Calculated properties

formula & symmetry & method & remark & heat of formation [eV/atom] \\
\hline
NaAgGa2S4 & I-42m & DFT (PBEsol) & - & -0.71 \\
WFeCoSi & F-43m & HSE06 hybrid DFT & - & 0.03 \\
AgCuO$_2$ & Pmmm & MACE-MPA-0 (machine-learned potential) & - & -0.51 \\
CdPb$_4$S$_5$ & I4/m & TM & - & -0.59 \\
monoclinic In2AlGaSe4 & C2, #5 & rev-vdW-DF2 & - & -0.62 \\
Cu$_2$InY$_2$ & Immm & r2SCAN meta-GGA & - & -0.41 \\
C$_5$Ta$_6$ & C2/m & PET-OMAD-S (machine-learned potential) & - & -0.71 \\
AgInS$_3$Zn & Cm & rev-vdW-DF2 & - & -0.61 \\
La$_2$P & I4$_1$/amd & r²SCAN+SOC & - & -1.10 \\
Sn5Pb3Si2 & Cm & DFT-LDA & - & 0.17 \\
CuV$_2$Zn & P4mm & AM05 & - & 0.09 \\
MgGa2SeSTe2 & P1 & DFT-LDA & doubtful: it includes the strain energy of another functional's geometry & -0.63 \\
GaIrV & P$\bar{6}$2m & r2SCAN meta-GGA & - & -0.53 \\
InVSe2 & P-6m2 & MACE-MPA-0 (machine-learned potential) & - & -0.55 \\
As$_3$GaIn$_3$Sb & P3m1 & DFT-LDA & - & -0.14 \\
N$_4$Ru$_3$W & Pmm2 & mBEEF & doubtful: it includes the strain energy of another functional's geometry & 0.41 \\